DFT-HSE06 run on Cu2SiSe3 (space group Imm2) finished: formation energy = -0.41 eV/atom
DFT-r2SCAN run on BaScAu2 (space group P4/mmm) finished: formation energy = -0.74 eV/atom
DFT-r2SCAN run on In2B5N4As3 (space group Cm) finished: formation energy = -0.08 eV/atom
DFT-PBEsol run on CaTlSbBr3Cl3 (space group P1) finished: formation energy = -1.37 eV/atom
DFT-HSE06 run on Cs3RbNa2P2 (space group P3m1) (remark: doubtful: it relaxed to a cell whose proportions differ from the given one's by over 8%) finished: formation energy = -0.25 eV/atom
OFR2 run on CsRbLi2Te2 (space group P4mm) finished: formation energy = -1.15 eV/atom
DFT (LDA) run on Mg5AsP7 (space group Cm) (remark: doubtful: it includes the strain energy of another functional's geometry) finished: formation energy = -0.42 eV/atom
DFT-PBEsol run on Y4Cu4O4SSe3 (space group P4mm) finished: formation energy = -2.04 eV/atom
RPA@r2SCAN run on Zr2AlC (space group R-3m) finished: formation energy = -0.73 eV/atom
LAK run on In2TeSSe (space group Cc) (remark: doubtful: it includes the strain energy of another functional's geometry) finished: formation energy = -0.65 eV/atom
DFT-r2SCAN run on Sc3In2AlN6 (space group P2/m) finished: formation energy = -1.23 eV/atom
DFT (LDA) run on K3Na2AgTe3 (space group Amm2) (remark: doubtful: it includes the strain energy of another functional's geometry) finished: formation energy = -0.84 eV/atom
DFT (LDA) run on InAl3P2As2 (space group Amm2) finished: formation energy = -0.44 eV/atom
SCAN+rVV10 run on La2InGe (space group P4/mmm) finished: formation energy = -0.76 eV/atom
r2SCAN+D3(BJ) run on RbCdBiF6 (space group P312) (remark: doubtful: it includes the strain energy of another functional's geometry) finished: formation energy = -2.60 eV/atom
optB88-vdW run on HfMoB2 (space group Amm2) finished: formation energy = -0.76 eV/atom
DFT-r2SCAN run on Be3CdZn2Se6 (space group P3m1) finished: formation energy = -0.80 eV/atom
rSCAN run on RbLiSe (space group P4/nmm) finished: formation energy = -1.36 eV/atom
DFT-PBEsol run on Sr3Ca3Ga4As8 (space group C2) finished: formation energy = -0.86 eV/atom
DFT (LDA) run on Mg2NiAu3 (space group R-3m) finished: formation energy = -0.31 eV/atom
r2SCAN+rVV10 run on Ge3S2Se (space group C2/c) finished: formation energy = -0.20 eV/atom
r2SCAN+rVV10+SOC run on Lu2TeS (space group R-3m) finished: formation energy = -1.75 eV/atom
WC run on BaMg2Sb2O8 (space group R-3) (remark: doubtful: it includes the strain energy of another functional's geometry) finished: formation energy = -1.96 eV/atom
DFT-PBEsol run on Ba3Sr3Se2Te4 (space group C2) finished: formation energy = -1.84 eV/atom
SCAN run on MgVFe4 (space group F-43m) (remark: doubtful: it includes the strain energy of another functional's geometry) finished: formation energy = -0.03 eV/atom
DFT-HSE06 run on LaCuAlSi2 (space group I-4m2) (remark: doubtful: it includes the strain energy of another functional's geometry) finished: formation energy = -0.53 eV/atom
DFT-r2SCAN run on Ta2ZrSi6 (space group C222) finished: formation energy = -0.48 eV/atom
DFT-r2SCAN run on Mg2SeTe (space group R-3m) finished: formation energy = -1.19 eV/atom
DFT-r2SCAN run on SrMgPtGe2 (space group I-4m2) finished: formation energy = -0.70 eV/atom
MS0 run on TiWGe (space group I4mm) finished: formation energy = -0.25 eV/atom
DFT-PBEsol run on PtNiSi (space group F-43m) finished: formation energy = -0.62 eV/atom
BEEF-vdW run on Sc4Ir3 (space group R-3m) (remark: doubtful: it includes the strain energy of another functional's geometry) finished: formation energy = -0.91 eV/atom